{"formula": "vanadium(III) oxychloride", "sg": "Pmmn", "case": "cobalt substituting for vanadium, 25% Co doping", "xc": "vdW-DF-C09", "D(E) averaged from about 0.4 eV below to about 0.4 eV above EF [states/eV per atom]": 0.706, "spin polarization near the Fermi level [%]": 43.37, "total spin moment ms of the cell [μ_B]": 7.441, "largest local spin magnetic moment μ_spin [μ_B]": 2.291}
{"formula": "Sr2TiRuO6", "sg": "P4/mmm", "case": "N substituting for O (next to 2 Ru), 16.7% N", "xc": "SCAN", "D(E) averaged from about 0.4 eV below to about 0.4 eV above EF [states/eV per atom]": 0.271}
{"formula": "nickel monosilicide", "sg": "Pmmn", "xc": "DFT (LDA)", "D(E) averaged from about 0.4 eV below to about 0.4 eV above EF [states/eV per atom]": 0.276}
{"formula": "KNaCu₂Mo₂N₄", "sg": "P4̄2m", "xc": "r2SCAN+rVV10", "D(E) averaged from about 0.4 eV below to about 0.4 eV above EF [states/eV per atom]": 0.521}
{"formula": "HfTi₃N₄", "sg": "Cmmm", "case": "oxygen substituting for nitrogen (next to 1 Hf and 5 Ti), 25% O doping", "xc": "MS2", "D(E) averaged from about 0.4 eV below to about 0.4 eV above EF [states/eV per atom]": 0.367}
{"formula": "Zr₂Fe", "sg": "I4/mcm", "xc": "DFT-PBEsol", "D(E) averaged from about 0.4 eV below to about 0.4 eV above EF [states/eV per atom]": 1.082}
{"formula": "AgAl", "sg": "P6̄m2", "xc": "DFT-PBEsol", "D(E) averaged from about 0.4 eV below to about 0.4 eV above EF [states/eV per atom]": 0.228}
{"formula": "gold diantimonide", "sg": "Pa3̄", "case": "lead substituting for antimony, substituted fraction x = 1/16", "xc": "DFT-r2SCAN", "D(E) averaged from about 0.4 eV below to about 0.4 eV above EF [states/eV per atom]": 0.407}
{"formula": "Pd₃PtGe₂Si₂", "sg": "Pm", "xc": "DFT-PBE", "D(E) averaged from about 0.4 eV below to about 0.4 eV above EF [states/eV per atom]": 0.276, "enthalpy of mixing ΔH_mix from the Pmc21 end members Pt₂GeSi and Pd₂GeSi [meV/atom]": -11.89}
{"formula": "TaWMoN₃", "sg": "R3", "case": "neutral molybdenum on the tantalum site, 24-atom host supercell", "xc": "DFT-PBEsol", "D(E) averaged from about 0.4 eV below to about 0.4 eV above EF [states/eV per atom]": 0.479}
{"formula": "Sc₃Ta₃Cd₂", "sg": "P4̄m2", "case": "niobium substituting for tantalum (next to 4 Cd, 4 Sc and 4 Ta), substituted fraction x = 1/12", "xc": "DFT-PBE", "D(E) averaged from about 0.4 eV below to about 0.4 eV above EF [states/eV per atom]": 0.923}
{"formula": "AlB2-type magnesium diboride", "sg": "P6/mmm", "case": "cadmium substituting for magnesium, substituted fraction x = 1/8", "xc": "PBE+D3", "D(E) averaged from about 0.4 eV below to about 0.4 eV above EF [states/eV per atom]": 0.218}
{"formula": "ZrTiSe₃Te", "sg": "Pm", "xc": "r2SCAN+D3(BJ)", "D(E) averaged from about 0.4 eV below to about 0.4 eV above EF [states/eV per atom]": 0.273}
{"formula": "TaNbC", "sg": "P3m1", "case": "neutral tantalum vacancy, 27-atom host supercell", "xc": "DFT-PBEsol", "D(E) averaged from about 0.4 eV below to about 0.4 eV above EF [states/eV per atom]": 0.484}
{"formula": "FeCoPt₂", "sg": "Cmmm", "xc": "DFT-PBEsol", "D(E) averaged from about 0.4 eV below to about 0.4 eV above EF [states/eV per atom]": 0.988, "spin polarization near the Fermi level [%]": -47.11, "largest local spin magnetic moment μ_spin [μ_B]": 2.960}
{"formula": "BaAl₂", "sg": "Fd3̄m", "case": "neutral barium vacancy, 24-atom host supercell", "xc": "DFT-r2SCAN", "D(E) averaged from about 0.4 eV below to about 0.4 eV above EF [states/eV per atom]": 0.501}